Relaxed structures from a DFT study of interstitial Al at the C core of the 90° Shockley partial in SiC (F-43m)

They can include metastable forms and reference structures, such as a clean host or a free molecule. Learned potentials proposed many of the starting structures, and made any amorphous part.

The defect in the dipole's cell (AlC288Si288, charge +1), relaxed in r2SCAN:
577
Lattice="15.0888 -15.1411 0.0158 16.9147 15.1411 -0.0209 0 0 12.3218" pbc="T T T"
C 15.722 -12.931 0.021
Si 17.472 -12.287 0.019
C 12.051 -10.432 0.024
C 17.4 -10.402 0.012
Si 13.847 -9.784 0.017
C 8.444 -7.879 0.022
C 13.82 -7.89 0.012
Si 15.607 -7.259 0.008
Si 10.244 -7.234 0.007
C 15.634 -5.369 0.004
Si 22.672 -4.802 0.01
Si 6.603 -4.696 0.015
C 22.686 -2.937 0.007
C 27.85 -2.885 0.015
C 6.53 -2.806 0.011
Si 2.89 -2.199 0.018
C 2.641 -0.311 0.04
C 14.28 -0.313 -0.002
Si 0.845 0.317 0.013
Si 6.062 0.361 0.021
Si 23.53 2.75 0.02
Si 29.071 2.813 0.021
Si 12.823 2.906 -0.004
C 18.154 4.729 -0.004
C 23.556 4.671 0.026
C 12.867 4.774 0.001
Si 19.949 5.348 0
Si 25.349 5.348 -0.002
Si 14.629 5.383 -0.002
C 19.97 7.246 0.002
C 9.342 7.253 -0.009
C 14.638 7.262 0.002
Si 11.103 7.872 0.013
Si 16.403 7.888 -0.001
Si 21.757 7.883 0.008
C 11.078 9.746 0.035
C 16.37 9.775 -0.002
C 21.736 9.783 0.001
Si 12.828 10.376 0.005
Si 18.136 10.405 -0.004
C 18.046 12.295 -0.008
Si 14.504 12.888 -0.012
Si 24.417 -2.289 0.107
Si 10.911 0.507 0.137
C 27.215 2.121 0.054
C 24.404 -0.445 0.277
Al 25.714 0.706 1.013
Si 8.816 0.51 1.169
C 20.038 -10.366 1.532
C 16.489 -7.89 1.548
C 21.781 -7.876 1.533
Si 18.258 -7.259 1.543
Si 23.552 -7.28 1.543
C 18.273 -5.381 1.541
C 23.545 -5.425 1.546
C 12.964 -5.348 1.549
Si 20.041 -4.775 1.539
Si 9.367 -4.659 1.512
Si 14.766 -4.728 1.546
C 20.092 -2.898 1.534
C 14.864 -2.836 1.545
C 9.409 -2.733 1.451
Si 21.847 -2.326 1.543
Si 16.675 -2.207 1.533
Si 11.332 -2.149 1.526
C 21.925 -0.438 1.517
C 27.084 -0.433 1.534
C 16.909 -0.321 1.519
Si 18.727 0.301 1.486
C 3.272 2.227 1.541
C 13.644 2.224 1.536
C 18.956 2.19 1.521
C 8.452 2.324 1.468
Si 20.788 2.79 1.523
Si 4.993 2.905 1.52
Si 15.421 2.852 1.534
Si 10.202 2.954 1.523
C 15.495 4.74 1.537
C 20.849 4.697 1.537
C 10.222 4.804 1.534
Si 6.704 5.406 1.506
Si 11.989 5.393 1.539
Si 17.274 5.367 1.536
C 22.67 7.242 1.55
C 11.989 7.26 1.548
C 17.293 7.258 1.539
Si 13.75 7.883 1.542
Si 19.073 7.888 1.54
C 13.719 9.762 1.545
C 19.047 9.783 1.539
Si 15.472 10.395 1.541
Si 20.827 10.427 1.539
C 15.391 12.282 1.537
Si 17.135 12.925 1.535
C 16.941 14.818 1.535
C 13.071 -12.944 1.571
Si 14.84 -12.297 1.564
C 14.747 -10.409 1.558
Si 11.175 -9.763 1.569
Si 16.516 -9.774 1.552
C 11.14 -7.87 1.554
Si 7.543 -7.228 1.564
Si 12.94 -7.243 1.553
C 7.551 -5.3 1.552
Si 25.289 -4.776 1.6
C 3.836 -2.817 1.562
Si 26.998 -2.267 1.583
Si 5.619 -2.146 1.574
C 5.352 -0.258 1.619
C 11.75 -0.298 1.587
Si 3.502 0.341 1.573
Si 13.49 0.332 1.554
Si 30.249 0.302 1.553
C 24.407 2.084 1.638
Si 26.423 2.919 1.647
C 26.268 4.746 1.56
Si 22.652 5.32 1.564
C 25.254 -2.886 1.661
Si 23.595 0.13 1.835
C 9.092 -0.276 2.892
Si 8.601 -2.103 3.024
Si 7.585 2.952 3.016
C 7.585 4.807 3.041
C 15.731 -12.929 3.105
Si 17.481 -12.287 3.102
C 12.077 -10.403 3.105
C 17.404 -10.403 3.092
Si 13.859 -9.769 3.1
Si 19.158 -9.761 3.083
C 8.442 -7.875 3.106
C 13.83 -7.88 3.092
C 19.133 -7.89 3.081
Si 15.612 -7.253 3.089
Si 20.896 -7.276 3.076
Si 10.24 -7.222 3.094
C 15.637 -5.367 3.085
C 20.896 -5.42 3.077
C 10.255 -5.301 3.076
Si 22.662 -4.849 3.081
Si 12.078 -4.7 3.09
Si 17.418 -4.741 3.081
Si 6.654 -4.638 3.099
C 22.658 -3.023 3.072
C 17.505 -2.854 3.079
C 27.873 -2.895 3.112
C 12.156 -2.804 3.096
C 6.651 -2.673 3.097
Si 2.884 -2.201 3.098
Si 14.011 -2.189 3.088
Si 19.284 -2.239 3.076
C 2.652 -0.31 3.099
C 14.28 -0.306 3.108
C 19.459 -0.347 3.071
C 29.456 -0.326 3.114
Si 21.22 0.249 3.056
Si 0.862 0.319 3.095
Si 16.082 0.324 3.08
Si 27.667 0.283 3.081
Si 10.861 0.35 3.089
C 21.656 2.135 3.085
C 11.015 2.242 3.057
C 16.279 2.212 3.072
C 27.315 2.199 3.117
C 5.83 2.353 3.073
Si 18.079 2.838 3.065
Si 29.101 2.847 3.101
Si 12.788 2.861 3.071
C 12.846 4.744 3.077
C 18.158 4.732 3.072
C 23.556 4.66 3.119
Si 9.347 5.409 3.069
Si 14.618 5.368 3.076
Si 19.954 5.354 3.076
Si 25.348 5.355 3.118
C 9.342 7.265 3.074
C 14.63 7.251 3.08
C 19.979 7.259 3.078
Si 11.106 7.872 3.087
Si 16.399 7.882 3.079
Si 21.772 7.901 3.085
C 11.089 9.737 3.106
C 16.368 9.77 3.081
C 21.767 9.823 3.079
Si 12.838 10.372 3.093
Si 18.133 10.403 3.079
C 18.042 12.293 3.077
Si 14.506 12.916 3.087
Si 24.337 -2.336 3.236
Si 6.025 0.502 3.221
Si 23.544 2.732 3.192
C 23.784 -0.504 3.701
Si 8.114 0.514 4.254
C 22.258 -0.513 4.397
C 14.751 -10.404 4.641
C 20.036 -10.363 4.633
Si 11.163 -9.77 4.646
Si 16.519 -9.77 4.634
C 11.143 -7.869 4.631
C 16.492 -7.886 4.629
C 21.781 -7.878 4.617
Si 18.261 -7.256 4.622
Si 23.55 -7.279 4.63
Si 7.542 -7.226 4.646
Si 12.939 -7.243 4.631
C 12.966 -5.351 4.625
C 18.28 -5.378 4.62
C 23.545 -5.423 4.633
C 7.55 -5.301 4.639
Si 20.052 -4.773 4.616
Si 9.364 -4.661 4.628
Si 14.767 -4.729 4.625
C 20.116 -2.9 4.612
C 3.819 -2.836 4.632
C 14.867 -2.841 4.623
C 9.401 -2.735 4.622
Si 21.885 -2.342 4.6
Si 26.975 -2.264 4.629
Si 16.672 -2.206 4.619
Si 5.585 -2.147 4.635
C 26.781 -0.363 4.555
C 16.897 -0.32 4.622
Si 13.423 0.344 4.645
Si 18.684 0.313 4.608
Si 30.258 0.315 4.642
C 3.265 2.227 4.633
C 13.632 2.227 4.616
C 18.939 2.202 4.609
C 8.443 2.324 4.551
Si 15.417 2.85 4.611
Si 20.766 2.818 4.612
Si 4.989 2.91 4.625
Si 10.197 2.908 4.596
C 15.492 4.738 4.616
C 20.839 4.715 4.618
C 26.288 4.719 4.635
C 10.218 4.775 4.604
Si 22.646 5.333 4.643
Si 6.705 5.403 4.593
Si 11.984 5.382 4.618
Si 17.273 5.365 4.614
C 11.986 7.252 4.625
C 17.291 7.255 4.618
C 22.667 7.251 4.628
Si 13.75 7.874 4.623
Si 19.072 7.883 4.619
C 13.723 9.748 4.627
C 19.044 9.776 4.618
Si 15.474 10.393 4.623
Si 20.821 10.418 4.618
C 15.395 12.281 4.624
Si 17.138 12.927 4.623
C 16.961 14.823 4.628
C 13.079 -12.931 4.661
Si 14.842 -12.292 4.651
Si 25.299 -4.81 4.666
C 25.277 -2.95 4.708
Si 11.289 -2.151 4.652
C 5.179 -0.285 4.689
C 11.566 -0.266 4.694
Si 3.44 0.333 4.66
C 24.578 2.138 4.723
Si 26.362 2.82 4.671
Si 25.005 0.257 4.901
C 7.835 -0.284 5.962
Si 21.468 0.257 6.021
Si 19.314 -2.225 6.142
Si 8.323 -2.137 6.097
C 19.596 -0.34 6.089
Si 27.582 0.264 6.112
C 21.683 2.155 6.12
C 5.882 2.256 6.149
Si 18.07 2.844 6.148
Si 7.594 2.937 6.103
C 7.584 4.792 6.127
Si 9.348 5.391 6.143
C 15.731 -12.927 6.193
Si 17.477 -12.283 6.185
C 12.063 -10.412 6.184
C 17.405 -10.397 6.175
Si 13.848 -9.774 6.181
Si 19.157 -9.742 6.166
C 8.443 -7.881 6.184
C 13.825 -7.882 6.173
C 19.139 -7.87 6.163
Si 15.61 -7.253 6.169
Si 20.908 -7.256 6.158
Si 10.242 -7.237 6.172
C 15.638 -5.364 6.166
C 20.923 -5.383 6.159
C 10.269 -5.328 6.156
Si 22.696 -4.791 6.172
Si 6.603 -4.695 6.178
Si 12.086 -4.713 6.165
Si 17.424 -4.736 6.16
C 22.746 -2.906 6.165
C 27.851 -2.908 6.171
C 6.531 -2.805 6.173
C 12.185 -2.823 6.162
C 17.52 -2.847 6.155
Si 2.892 -2.2 6.185
Si 14.018 -2.195 6.163
C 2.65 -0.311 6.214
C 14.273 -0.311 6.163
C 29.384 -0.336 6.156
Si 0.858 0.321 6.197
Si 16.065 0.325 6.151
Si 6.065 0.361 6.183
C 16.27 2.214 6.154
C 27.284 2.161 6.191
C 11.072 2.352 6.151
Si 23.54 2.755 6.209
Si 29.064 2.835 6.179
Si 12.822 2.907 6.156
C 18.152 4.733 6.156
C 23.551 4.678 6.181
C 12.866 4.774 6.16
Si 25.352 5.336 6.176
Si 14.629 5.383 6.159
Si 19.947 5.353 6.16
C 9.342 7.246 6.15
C 19.969 7.249 6.161
C 14.637 7.26 6.163
Si 11.104 7.861 6.169
Si 16.403 7.886 6.161
Si 21.757 7.884 6.167
C 11.081 9.726 6.192
C 16.371 9.772 6.163
C 21.736 9.784 6.16
Si 12.831 10.361 6.163
Si 18.137 10.404 6.161
C 18.048 12.292 6.162
Si 14.483 12.907 6.157
Si 24.516 -2.325 6.303
Si 10.91 0.507 6.298
C 25.046 -0.501 6.719
Si 8.816 0.509 7.33
C 26.581 -0.491 7.491
C 9.409 -2.734 7.613
C 22.129 -0.386 7.598
Si 18.733 0.309 7.648
C 8.452 2.322 7.629
C 13.065 -12.937 7.731
Si 14.83 -12.295 7.727
C 14.745 -10.407 7.719
C 20.037 -10.367 7.694
Si 11.135 -9.802 7.723
Si 16.514 -9.771 7.714
C 11.13 -7.888 7.715
C 16.491 -7.886 7.708
C 21.777 -7.883 7.695
Si 12.93 -7.252 7.713
Si 18.262 -7.252 7.704
Si 23.547 -7.295 7.703
Si 7.544 -7.23 7.725
C 12.961 -5.353 7.71
C 18.285 -5.371 7.7
C 23.54 -5.449 7.707
C 7.551 -5.3 7.714
Si 20.058 -4.758 7.697
Si 9.366 -4.66 7.674
Si 14.765 -4.729 7.706
C 20.132 -2.874 7.686
C 3.839 -2.819 7.725
C 14.865 -2.837 7.706
Si 21.903 -2.28 7.688
Si 26.96 -2.328 7.713
Si 16.678 -2.205 7.694
Si 5.622 -2.146 7.736
Si 11.331 -2.149 7.689
C 11.748 -0.298 7.75
C 16.913 -0.318 7.68
Si 3.512 0.342 7.737
Si 13.486 0.333 7.718
Si 30.192 0.309 7.698
C 3.275 2.227 7.706
C 13.643 2.226 7.698
C 18.952 2.198 7.679
Si 26.269 2.725 7.722
Si 20.784 2.803 7.679
Si 4.994 2.905 7.683
Si 15.42 2.854 7.697
Si 10.202 2.952 7.684
C 15.494 4.741 7.699
C 20.845 4.706 7.696
C 26.246 4.663 7.709
C 10.222 4.801 7.696
Si 22.649 5.329 7.72
Si 6.702 5.402 7.668
Si 11.989 5.39 7.7
Si 17.274 5.368 7.698
C 22.669 7.249 7.709
C 11.988 7.254 7.71
C 17.293 7.257 7.701
Si 13.748 7.879 7.705
Si 19.074 7.886 7.702
C 13.714 9.757 7.709
C 19.049 9.781 7.702
Si 15.468 10.393 7.702
Si 20.828 10.425 7.701
C 15.379 12.28 7.698
Si 17.122 12.926 7.697
C 16.907 14.819 7.698
Si 25.288 -4.84 7.769
C 25.258 -2.998 7.845
C 5.359 -0.258 7.782
C 24.376 2.103 7.791
Si 23.879 0.228 7.946
C 9.091 -0.277 9.055
Si 21.31 0.258 9.138
Si 19.156 -9.762 9.244
C 19.13 -7.891 9.242
Si 15.607 -7.257 9.247
Si 20.893 -7.278 9.236
C 15.638 -5.369 9.244
C 20.894 -5.422 9.237
C 10.255 -5.306 9.237
Si 22.659 -4.856 9.237
Si 12.077 -4.704 9.25
Si 17.422 -4.738 9.239
C 22.658 -3.033 9.222
C 17.517 -2.851 9.232
Si 14.011 -2.19 9.248
Si 19.303 -2.229 9.223
Si 8.601 -2.103 9.185
C 19.519 -0.339 9.199
C 29.29 -0.338 9.197
Si 0.858 0.32 9.238
Si 16.085 0.325 9.24
Si 27.404 0.259 9.156
C 21.649 2.149 9.238
C 11.015 2.242 9.219
C 16.279 2.213 9.233
C 27.247 2.159 9.245
C 5.831 2.351 9.234
Si 18.08 2.84 9.227
Si 29.041 2.818 9.236
Si 7.585 2.95 9.178
Si 12.787 2.862 9.234
C 12.845 4.744 9.24
C 18.159 4.733 9.235
C 7.584 4.803 9.203
Si 25.349 5.328 9.249
Si 9.346 5.403 9.231
Si 14.617 5.368 9.239
Si 19.955 5.353 9.239
C 9.339 7.257 9.237
C 14.629 7.251 9.244
C 19.98 7.258 9.241
Si 16.399 7.881 9.241
Si 21.772 7.901 9.246
C 16.366 9.767 9.239
C 21.768 9.823 9.241
Si 18.132 10.401 9.238
C 18.041 12.29 9.232
Si 14.469 12.911 9.228
C 15.726 -12.929 9.264
Si 17.478 -12.287 9.263
C 12.053 -10.426 9.261
C 17.401 -10.404 9.253
Si 13.84 -9.783 9.256
C 8.442 -7.888 9.263
C 13.822 -7.89 9.252
Si 10.237 -7.231 9.25
Si 6.655 -4.639 9.259
C 27.84 -2.892 9.269
C 12.156 -2.805 9.257
C 6.652 -2.674 9.259
Si 2.882 -2.203 9.256
C 2.65 -0.311 9.254
C 14.281 -0.305 9.269
Si 10.86 0.35 9.252
Si 23.513 2.763 9.307
C 23.543 4.681 9.279
Si 11.105 7.856 9.257
C 11.085 9.712 9.282
Si 12.824 10.365 9.254
Si 24.336 -2.358 9.374
Si 6.029 0.502 9.383
C 23.802 -0.529 9.729
Si 8.115 0.514 10.417
C 22.265 -0.528 10.504
Si 21.877 -2.352 10.742
Si 18.712 0.308 10.746
Si 30.223 0.304 10.721
C 8.444 2.324 10.713
C 16.937 14.82 10.746
C 13.043 -12.946 10.802
Si 14.824 -12.301 10.803
C 14.739 -10.413 10.798
C 20.034 -10.365 10.793
Si 11.152 -9.784 10.797
Si 16.511 -9.777 10.793
C 11.14 -7.879 10.792
C 16.486 -7.892 10.789
C 21.777 -7.881 10.778
Si 18.256 -7.26 10.782
Si 23.545 -7.282 10.791
Si 7.543 -7.23 10.8
Si 12.935 -7.25 10.79
C 12.966 -5.355 10.785
C 18.275 -5.382 10.78
C 23.534 -5.427 10.795
C 7.551 -5.304 10.798
Si 20.046 -4.777 10.775
Si 25.285 -4.81 10.832
Si 9.364 -4.662 10.787
Si 14.767 -4.731 10.783
C 20.108 -2.902 10.764
C 3.818 -2.837 10.791
C 14.871 -2.843 10.781
C 9.401 -2.736 10.783
Si 26.94 -2.27 10.802
Si 11.289 -2.151 10.812
Si 16.679 -2.208 10.773
Si 5.584 -2.148 10.795
C 26.716 -0.368 10.764
C 5.178 -0.286 10.848
C 16.915 -0.321 10.771
Si 3.438 0.332 10.814
Si 13.425 0.344 10.805
C 3.264 2.226 10.791
C 13.633 2.226 10.778
C 18.943 2.198 10.769
Si 15.418 2.849 10.773
Si 20.768 2.807 10.767
Si 26.321 2.806 10.79
Si 4.988 2.909 10.785
Si 10.197 2.908 10.758
C 15.492 4.738 10.778
C 20.841 4.709 10.784
C 26.28 4.705 10.794
C 10.218 4.775 10.767
Si 22.644 5.337 10.802
Si 6.703 5.4 10.753
Si 11.984 5.381 10.783
Si 17.274 5.364 10.776
C 11.986 7.25 10.795
C 17.292 7.254 10.78
C 22.667 7.252 10.793
Si 13.747 7.876 10.786
Si 19.072 7.881 10.781
C 13.717 9.755 10.789
C 19.043 9.775 10.778
Si 15.47 10.392 10.777
Si 20.821 10.417 10.779
C 15.386 12.28 10.766
Si 17.131 12.925 10.768
C 25.244 -2.948 10.876
C 11.567 -0.266 10.855
C 24.543 2.147 10.852
Si 24.849 0.246 10.962
C 7.834 -0.285 12.124
C 19.589 -0.349 12.241
Si 21.47 0.228 12.172
Si 27.754 0.18 12.241
Si 19.153 -9.747 12.325
C 19.133 -7.877 12.323
Si 20.9 -7.263 12.318
C 20.906 -5.397 12.321
C 10.27 -5.328 12.315
Si 12.087 -4.713 12.324
Si 17.419 -4.741 12.32
C 17.514 -2.852 12.314
C 12.187 -2.823 12.321
Si 14.021 -2.196 12.321
Si 19.305 -2.233 12.298
Si 8.322 -2.138 12.258
C 29.496 -0.354 12.28
Si 16.075 0.322 12.304
C 21.692 2.133 12.288
C 16.273 2.211 12.314
C 5.882 2.256 12.309
C 11.072 2.352 12.313
Si 18.074 2.838 12.308
Si 7.594 2.938 12.264
C 7.584 4.794 12.288
Si 9.348 5.396 12.305
